Relaxed structures from a DFT study of the etch step CH2F2(g) → CH2F (on 1 Ge) + F (on 1 Ge) (CH2F2 breaking its C-F bond) on bare Ge(111), with adatoms and rest atoms (2×2)

They can include metastable forms, forms that only their symmetry keeps from distorting, and reference structures, such as a clean host or a free molecule. Many lattices were held, and may come from another functional. Learned potentials proposed many of the starting structures, and made any amorphous part.

A slab (1 C, 2 F, 75 Ge and 14 H atoms), relaxed in r2SCAN+rVV10 with the first 36 atoms held:
92
Lattice="13.8561 0 0 -6.928 11.9997 0 0 0 27.5" pbc="T T F"
H 0.021 0.011 6.003
H 6.934 0.01 6
H 3.463 1.998 6.003
H 10.391 2.024 6.003
H 0.006 4.01 6
H 6.949 4.011 6.003
H 3.463 6.024 6.003
H 10.391 5.998 6.003
H 0.022 8.011 6.003
H 6.934 8.01 6
H -3.465 10.024 6.003
H 3.463 9.998 6.003
Ge 0 0 7.544
Ge 6.928 0 7.544
Ge 3.464 2 7.544
Ge 10.392 2 7.544
Ge 0 4 7.544
Ge 6.928 4 7.544
Ge -3.464 6 7.544
Ge 3.464 6 7.544
Ge 0 8 7.544
Ge 6.928 8 7.544
Ge -3.464 10 7.544
Ge 3.464 10 7.544
Ge 4.619 0 8.36
Ge 11.547 0 8.36
Ge 1.155 2 8.36
Ge 8.083 2 8.36
Ge -2.309 4 8.36
Ge 4.619 4 8.36
Ge 1.155 6 8.36
Ge 8.083 6 8.36
Ge -2.309 8 8.36
Ge 4.619 8 8.36
Ge -5.773 10 8.36
Ge 1.155 10 8.36
Ge 4.7 0.004 10.801
Ge 11.547 0.002 10.843
Ge 8.042 1.931 10.803
Ge 1.118 2.07 10.801
Ge -2.228 4.002 10.801
Ge 4.622 4.003 10.843
Ge 1.115 5.93 10.802
Ge 8.044 6.071 10.803
Ge -2.309 8.007 10.845
Ge 4.699 8.003 10.803
Ge 8.042 9.93 10.801
Ge 1.115 10.072 10.803
Ge 9.237 3.998 11.245
Ge 2.308 7.998 11.248
Ge -4.617 11.995 11.248
Ge 9.256 0.002 11.745
Ge 5.765 2.017 11.745
Ge 12.694 1.986 11.738
Ge 2.329 4 11.74
Ge -1.164 6.019 11.737
Ge 5.765 5.988 11.744
Ge -4.602 8.002 11.745
Ge -1.164 9.99 11.746
Ge 5.765 10.017 11.743
Ge 2.32 0.034 13.634
Ge 9.25 4.023 13.634
Ge 2.323 8.029 13.637
Ge -1.068 2.155 14.242
Ge 2.147 4.015 14.245
Ge -1.066 5.881 14.242
Ge 5.87 9.876 14.248
Ge 9.075 0.015 14.253
Ge 5.861 1.87 14.251
Ge 5.86 6.155 14.252
Ge 9.072 8.011 14.253
Ge -1.065 10.157 14.256
Ge 0.114 0.019 14.796
Ge 3.416 1.929 14.806
Ge 10.346 2.101 14.788
Ge 7.036 4.011 14.782
Ge 10.347 5.927 14.797
Ge 3.415 6.101 14.786
Ge 0.113 8.016 14.794
Ge 3.426 9.931 14.793
Ge -3.513 10.101 14.777
Ge 6.932 0.015 15.512
Ge -0.004 4.018 15.478
Ge 6.927 8.013 15.509
Ge 2.315 0.007 16.232
Ge 9.237 4.007 16.231
Ge 2.319 8.011 16.233
H 1.689 3.272 18.33
H 0.074 2.433 18.489
C 1.071 2.583 18.913
F 1.706 1.37 18.97
F 0.953 3.051 20.181

A slab (1 C, 2 F, 75 Ge and 14 H atoms), relaxed in r2SCAN+rVV10 with the first 36 atoms held:
92
Lattice="13.8561 0 0 -6.928 11.9997 0 0 0 27.5" pbc="T T F"
H 0.021 0.011 6.003
H 6.934 0.01 6
H 3.463 1.998 6.003
H 10.391 2.024 6.003
H 0.006 4.01 6
H 6.949 4.011 6.003
H 3.463 6.024 6.003
H 10.391 5.998 6.003
H 0.022 8.011 6.003
H 6.934 8.01 6
H -3.465 10.024 6.003
H 3.463 9.998 6.003
Ge 0 0 7.544
Ge 6.928 0 7.544
Ge 3.464 2 7.544
Ge 10.392 2 7.544
Ge 0 4 7.544
Ge 6.928 4 7.544
Ge -3.464 6 7.544
Ge 3.464 6 7.544
Ge 0 8 7.544
Ge 6.928 8 7.544
Ge -3.464 10 7.544
Ge 3.464 10 7.544
Ge 4.619 0 8.36
Ge 11.547 0 8.36
Ge 1.155 2 8.36
Ge 8.083 2 8.36
Ge -2.309 4 8.36
Ge 4.619 4 8.36
Ge 1.155 6 8.36
Ge 8.083 6 8.36
Ge -2.309 8 8.36
Ge 4.619 8 8.36
Ge -5.773 10 8.36
Ge 1.155 10 8.36
Ge 4.689 0.007 10.789
Ge 8.036 1.931 10.807
Ge 1.13 2.048 10.787
Ge -2.234 3.998 10.806
Ge 4.638 4.001 10.84
Ge 1.124 5.934 10.805
Ge 8.048 6.076 10.809
Ge -2.319 8.023 10.841
Ge 4.705 8.011 10.808
Ge 8.048 9.944 10.789
Ge 1.111 10.071 10.808
Ge 4.613 11.988 10.839
Ge 9.232 3.998 11.261
Ge 2.314 8.003 11.257
Ge -4.613 11.992 11.272
Ge 9.253 0.003 11.748
Ge 12.698 1.97 11.706
Ge 2.341 3.987 11.706
Ge -1.17 6.031 11.701
Ge 5.766 5.991 11.748
Ge 5.759 2.009 11.758
Ge -4.607 8.014 11.755
Ge -1.17 10 11.753
Ge 5.777 10.021 11.758
Ge 2.314 0.015 13.604
Ge 9.22 4.032 13.653
Ge 2.322 8.049 13.653
Ge -1.138 1.987 14.2
Ge 2.325 3.984 14.204
Ge -1.151 6.01 14.195
Ge 9.058 0.012 14.261
Ge 5.844 1.864 14.273
Ge 5.875 6.16 14.259
Ge 9.073 8.062 14.274
Ge 5.881 9.888 14.274
Ge -1.113 10.176 14.271
Ge 10.306 2.105 14.817
Ge 7.017 4.006 14.815
Ge 10.294 5.944 14.831
Ge 3.433 6.132 14.809
Ge 0.116 8.062 14.82
Ge 3.434 9.944 14.808
Ge 3.403 1.823 14.88
Ge 0.005 4.001 14.928
Ge -3.556 10.171 14.865
Ge -6.725 11.981 14.885
Ge 6.923 0.01 15.523
Ge 6.928 8.014 15.523
Ge 9.234 4.012 16.266
Ge 2.319 8.024 16.264
Ge 2.323 0.008 16.447
C -0.029 4.001 16.921
H 0.397 3.073 17.317
H 0.52 4.861 17.317
F -1.357 4.09 17.351
F 2.292 0.088 18.212

A slab (1 C, 2 F, 75 Ge and 14 H atoms), relaxed in r2SCAN+rVV10 with the first 36 atoms held:
92
Lattice="13.8561 0 0 -6.928 11.9997 0 0 0 27.5" pbc="T T F"
H 0.021 0.011 6.003
H 6.934 0.01 6
H 3.463 1.998 6.003
H 10.391 2.024 6.003
H 0.006 4.01 6
H 6.949 4.011 6.003
H 3.463 6.024 6.003
H 10.391 5.998 6.003
H 0.022 8.011 6.003
H 6.934 8.01 6
H -3.465 10.024 6.003
H 3.463 9.998 6.003
Ge 0 0 7.544
Ge 6.928 0 7.544
Ge 3.464 2 7.544
Ge 10.392 2 7.544
Ge 0 4 7.544
Ge 6.928 4 7.544
Ge -3.464 6 7.544
Ge 3.464 6 7.544
Ge 0 8 7.544
Ge 6.928 8 7.544
Ge -3.464 10 7.544
Ge 3.464 10 7.544
Ge 4.619 0 8.36
Ge 11.547 0 8.36
Ge 1.155 2 8.36
Ge 8.083 2 8.36
Ge -2.309 4 8.36
Ge 4.619 4 8.36
Ge 1.155 6 8.36
Ge 8.083 6 8.36
Ge -2.309 8 8.36
Ge 4.619 8 8.36
Ge -5.773 10 8.36
Ge 1.155 10 8.36
Ge 4.702 0.001 10.802
Ge 11.549 0.002 10.843
Ge 8.045 1.929 10.802
Ge 1.118 2.07 10.8
Ge -2.227 4.003 10.8
Ge 4.627 4.004 10.842
Ge 1.115 5.931 10.8
Ge 8.046 6.073 10.802
Ge -2.308 8.005 10.843
Ge 4.702 8.003 10.801
Ge 8.044 9.929 10.802
Ge 1.116 10.072 10.802
Ge 9.237 3.999 11.243
Ge 2.31 8 11.243
Ge -4.617 11.997 11.246
Ge 9.258 0 11.746
Ge 5.766 2.016 11.742
Ge 12.695 1.987 11.737
Ge 2.332 4.001 11.73
Ge -1.163 6.018 11.738
Ge 5.768 5.989 11.742
Ge -4.598 8.001 11.747
Ge -1.161 9.986 11.745
Ge 5.766 10.017 11.742
Ge 2.317 0.016 13.635
Ge 9.247 4.021 13.629
Ge 2.314 8.019 13.631
Ge 5.865 1.864 14.247
Ge -1.07 2.15 14.24
Ge 2.147 4.012 14.228
Ge -1.068 5.864 14.241
Ge 5.863 6.154 14.248
Ge 5.863 9.863 14.249
Ge 9.071 0.012 14.253
Ge 9.072 8.014 14.256
Ge -1.067 10.152 14.253
Ge 0.104 0.01 14.785
Ge 3.418 1.925 14.782
Ge 10.344 2.099 14.784
Ge 7.038 4.008 14.782
Ge 10.347 5.925 14.793
Ge 3.414 6.099 14.779
Ge 0.104 8.004 14.785
Ge 3.417 9.922 14.79
Ge -3.511 10.1 14.79
Ge 6.928 0.007 15.514
Ge 0.006 4.004 15.487
Ge 6.927 8.008 15.515
Ge 2.311 0.017 16.229
Ge 9.246 4.005 16.225
Ge 2.312 8 16.229
H 4.922 3.994 17.076
H 3.148 4.009 17.542
C 4.187 4.064 17.888
F 4.373 5.245 18.54
F 4.412 3.051 18.768

A slab (1 C, 2 F, 75 Ge and 14 H atoms), relaxed in r2SCAN+rVV10 with the first 36 atoms held:
92
Lattice="13.8561 0 0 -6.928 11.9997 0 0 0 27.5" pbc="T T F"
H 0.021 0.011 6.003
H 6.934 0.01 6
H 3.463 1.998 6.003
H 10.391 2.024 6.003
H 0.006 4.01 6
H 6.949 4.011 6.003
H 3.463 6.024 6.003
H 10.391 5.998 6.003
H 0.022 8.011 6.003
H 6.934 8.01 6
H -3.465 10.024 6.003
H 3.463 9.998 6.003
Ge 0 0 7.544
Ge 6.928 0 7.544
Ge 3.464 2 7.544
Ge 10.392 2 7.544
Ge 0 4 7.544
Ge 6.928 4 7.544
Ge -3.464 6 7.544
Ge 3.464 6 7.544
Ge 0 8 7.544
Ge 6.928 8 7.544
Ge -3.464 10 7.544
Ge 3.464 10 7.544
Ge 4.619 0 8.36
Ge 11.547 0 8.36
Ge 1.155 2 8.36
Ge 8.083 2 8.36
Ge -2.309 4 8.36
Ge 4.619 4 8.36
Ge 1.155 6 8.36
Ge 8.083 6 8.36
Ge -2.309 8 8.36
Ge 4.619 8 8.36
Ge -5.773 10 8.36
Ge 1.155 10 8.36
Ge 4.699 0.003 10.802
Ge 11.548 0.001 10.843
Ge 8.043 1.93 10.802
Ge 1.114 2.07 10.8
Ge -2.229 4.002 10.801
Ge 4.624 4.002 10.842
Ge 1.115 5.932 10.8
Ge 8.043 6.072 10.802
Ge -2.309 8.005 10.842
Ge 4.7 8.002 10.802
Ge 8.042 9.93 10.802
Ge 1.115 10.072 10.802
Ge 9.236 3.999 11.243
Ge 2.309 8 11.244
Ge -4.621 11.998 11.246
Ge 9.256 0 11.745
Ge 5.765 2.015 11.744
Ge 12.692 1.985 11.741
Ge 2.329 3.999 11.732
Ge -1.165 6.018 11.736
Ge 5.765 5.986 11.744
Ge -4.601 8.001 11.745
Ge -1.164 9.987 11.743
Ge 5.765 10.016 11.746
Ge 2.314 0.017 13.633
Ge 9.242 4.016 13.632
Ge 2.32 8.015 13.633
Ge -1.071 2.148 14.247
Ge 2.146 4.008 14.232
Ge -1.068 5.869 14.24
Ge 9.071 0.007 14.252
Ge 5.863 1.862 14.251
Ge 5.861 6.15 14.252
Ge 9.074 8.01 14.254
Ge 5.864 9.863 14.255
Ge -1.067 10.15 14.25
Ge 0.109 0.008 14.796
Ge 3.418 1.919 14.788
Ge 10.341 2.094 14.784
Ge 7.034 4.005 14.788
Ge 10.346 5.92 14.791
Ge 3.415 6.093 14.785
Ge 0.107 8.006 14.787
Ge 3.418 9.92 14.795
Ge -3.512 10.098 14.784
Ge 6.928 0.004 15.514
Ge 0 4.01 15.48
Ge 6.931 8.005 15.514
Ge 2.323 0.013 16.229
Ge 9.241 4.003 16.23
Ge 2.307 8 16.231
H 3.161 3.97 17.492
H 1.61 3.289 18.177
C 2.667 3.508 18.354
F 3.316 2.346 18.657
F 2.777 4.343 19.421

A slab (1 C, 2 F, 75 Ge and 14 H atoms), relaxed in r2SCAN+rVV10 with the first 36 atoms held:
92
Lattice="13.8561 0 0 -6.928 11.9997 0 0 0 27.5" pbc="T T F"
H 0.021 0.011 6.003
H 6.934 0.01 6
H 3.463 1.998 6.003
H 10.391 2.024 6.003
H 0.006 4.01 6
H 6.949 4.011 6.003
H 3.463 6.024 6.003
H 10.391 5.998 6.003
H 0.022 8.011 6.003
H 6.934 8.01 6
H -3.465 10.024 6.003
H 3.463 9.998 6.003
Ge 0 0 7.544
Ge 6.928 0 7.544
Ge 3.464 2 7.544
Ge 10.392 2 7.544
Ge 0 4 7.544
Ge 6.928 4 7.544
Ge -3.464 6 7.544
Ge 3.464 6 7.544
Ge 0 8 7.544
Ge 6.928 8 7.544
Ge -3.464 10 7.544
Ge 3.464 10 7.544
Ge 4.619 0 8.36
Ge 11.547 0 8.36
Ge 1.155 2 8.36
Ge 8.083 2 8.36
Ge -2.309 4 8.36
Ge 4.619 4 8.36
Ge 1.155 6 8.36
Ge 8.083 6 8.36
Ge -2.309 8 8.36
Ge 4.619 8 8.36
Ge -5.773 10 8.36
Ge 1.155 10 8.36
Ge 4.701 0.002 10.801
Ge 11.548 0.006 10.842
Ge 8.044 1.93 10.802
Ge 1.116 2.072 10.801
Ge -2.227 4.002 10.802
Ge 4.621 4 10.843
Ge 1.116 5.931 10.802
Ge 8.046 6.072 10.801
Ge -2.307 8.003 10.844
Ge 4.701 8.003 10.8
Ge 8.045 9.931 10.801
Ge 1.115 10.072 10.803
Ge 2.31 0.001 11.246
Ge 9.238 3.999 11.244
Ge 2.31 7.999 11.244
Ge 9.257 0.001 11.744
Ge 5.766 2.015 11.744
Ge 12.695 1.987 11.743
Ge 2.329 4 11.743
Ge -1.162 6.017 11.742
Ge 5.767 5.986 11.735
Ge -4.599 8.001 11.743
Ge -1.163 9.986 11.747
Ge 5.766 10.019 11.734
Ge 2.322 0.011 13.629
Ge 9.248 4.017 13.632
Ge 2.317 8.019 13.633
Ge -1.067 2.148 14.249
Ge 2.142 4.01 14.249
Ge -1.065 5.862 14.248
Ge 5.855 6.142 14.239
Ge 9.079 8.007 14.249
Ge 5.864 9.864 14.237
Ge 9.072 0.01 14.25
Ge 5.863 1.861 14.252
Ge -1.072 10.148 14.256
Ge 0.112 0.004 14.786
Ge 3.417 1.923 14.784
Ge 10.344 2.096 14.786
Ge 7.035 4.004 14.784
Ge 10.349 5.921 14.794
Ge 3.413 6.096 14.785
Ge 0.107 8.006 14.787
Ge 3.422 9.924 14.79
Ge -3.518 10.096 14.796
Ge 6.93 0.003 15.514
Ge 0 4.004 15.503
Ge 6.926 7.997 15.485
Ge 2.308 0.01 16.226
Ge 9.241 4.007 16.229
Ge 2.313 8.003 16.229
H 7.306 9.77 17.884
F -4.972 9.053 18.882
C 7.799 9.87 18.857
F -5.614 11.159 18.998
H 7.156 9.634 19.708
